Simulation summary

Within r2SCAN, monoclinic LiNbO3 (C2/c, #15) is found to have a wavenumber of the highest-lying longitudinal polar phonon of 826 cm-1.